Simulation summary

crystal, space group, functional, reflectivity (450 nm) [%], reflectivity (550 nm) [%], reflectivity (633 nm) [%], reflectivity (650 nm) [%]
orthorhombic GaNi2Hf2, "Cmmm, no. 65", r2SCAN, 46, 50, 53, 53
cubic SnCuPd2, "Fm-3m, no. 225", r2SCAN, 32, 52, 60, 61
orthorhombic Y4LaP5, "Immm, no. 71", r2SCAN, 34, 33, 36, 36
orthorhombic AlRu2Y2, "Cmce, no. 64", r2SCAN, 53, 50, 54, 55